Calculated properties

Heusler Co2FeGe, elements: metals by r2SCAN => energy of the cheapest swap of two unlike atoms 0.90 eV